r2SCAN+rVV10, from the optical spectrum run on orthorhombic copper diselenide finished: free-carrier plasma frequency ωp = 4.78 eV [measured: CuSe2 (phase not stated): plasma energy = 5.4 eV (approximate, free-carrier part with interband transitions removed, reflectivity Drude-oscillator fit)]
r2SCAN, from the optical spectrum run on Heusler LiPd2Ga in Fm-3m finished: free-carrier plasma frequency ωp = 6.98 eV
PBEsol, from the optical spectrum run on KBaAu2 in Fm-3m, wavelength: 633, thickness: 10 finished: free-carrier plasma frequency ωp = 3.98 eV
r2SCAN+rVV10, from the optical spectrum run on BaMg2SnBi in P4/nmm, wavelength: 633, thickness: 10 finished: free-carrier plasma frequency ωp = 4.08 eV
r2SCAN, from the optical spectrum run on PdTl2 in I4/mcm finished: free-carrier plasma frequency ωp = 5.10 eV
r2SCAN, from the optical spectrum run on Zr4GeP3 in Pm-3m finished: free-carrier plasma frequency ωp = 5.47 eV
r2SCAN+rVV10, from the optical spectrum run on Y2TlC (yttrium thallium carbide) in P63/mmc finished: free-carrier plasma frequency ωp = 3.17 eV
r2SCAN, from the optical spectrum run on Ni2SbTe2 in P63/mmc finished: free-carrier plasma frequency ωp = 3.42 eV
r2SCAN+rVV10, from the optical spectrum run on Nb2CS2 in R-3m finished: free-carrier plasma frequency ωp = 3.97 eV
PBEsol, from the optical spectrum run on Cs4HgC16 (cesium mercury carbide) in P-3m1, wavelength: 633, thickness: 10 finished: free-carrier plasma frequency ωp = 2.73 eV
r2SCAN+rVV10, from the optical spectrum run on Na2Cu2S2Br in R-3m finished: free-carrier plasma frequency ωp = 2.07 eV
PBE, from the optical spectrum run on Na3Li2Bi4 intermetallic in I4/mmm, wavelength: 633, thickness: 10 finished: free-carrier plasma frequency ωp = 6.39 eV
r2SCAN+rVV10, from the optical spectrum run on ZrBi in Cmcm finished: free-carrier plasma frequency ωp = 2.19 eV
r2SCAN, from the optical spectrum run on Na3Li2Hg3 in P63/mcm finished: free-carrier plasma frequency ωp = 4.71 eV
r2SCAN, from the optical spectrum run on SrCuSi (strontium copper silicide) in P-6m2 finished: free-carrier plasma frequency ωp = 4.91 eV
r2SCAN, from the optical spectrum run on Ti2O2NI in P21/m finished: free-carrier plasma frequency ωp = 3.34 eV